Simulation summary

An N atom (in C9H27N3Sn; bonded to H, 2 C and Sn; donating an H bond to O) of reacted Sn(iPr)(NMe2)3 (turned into C9H27N3Sn (with H2 from the slab, on O)) on (101)-oriented α-cristobalite SiO$_2$ with a single-silanol surface concentration of 4.9 × 10¹⁴ cm⁻² (areal coverage of 0.61 per square nanometer) was studied in r2SCAN ΔSCF on r2SCAN+rVV10 geometries (remark: its lab check passed, but had no case like this; other products may be lower), where its BE(N 1s) relative to E$_{vac}$ of the surface prior to adsorption (single-line experimental calibration) equals 405.72 eV. A pair made of Si-site Ti and a Si antisite on the C site in 4H-silicon carbide (4H, q = -1, Cs (nearly C_3v)) was studied in DFT (r2SCAN), where its average Si–Si bond length over 3 bonds to the defect Si equals 2.169 angstrom and its net spin magnetic moment equals 1 Bohr magnetons. Within HSE06-D3(BJ)//r2SCAN+rVV10, the reaction Cl* + H* → HCl(g) (recombinative desorption) at the two atoms of one dimer (Si-Cl and Si-H) on otherwise clean Si(001)-2×1 with one P atom at the nearest like top-layer site not bonded to the site (2.36 nm² supercell) (remark: not checked against measurements) is found to have a reaction energy including product desorption of 2.88 eV. the conversion of adsorbed CCHCH$_2$CHC and adsorbed oxygen into adsorbed CCHCHCHC and adsorbed OH on Ir(111) was studied in harmonic transition-state theory on optB88-vdW//rev-vdW-DF2 (remark: the same calculation in rev-vdW-DF2 missed its lab check on barriers; a much lower path may exist), where its log10 of the forward reaction rate per site in s⁻¹ at unit coverages and 200 °C equals 0.9, its log10 of the forward reaction rate per site in s⁻¹ at unit coverages and 300 °C equals 3.1, its log10 of the forward reaction rate per site in s⁻¹ at unit coverages and 400 °C equals 4.6 and its log10 of the reverse rate constant in s⁻¹ at 300 °C, per site at unit coverages equals 4.6.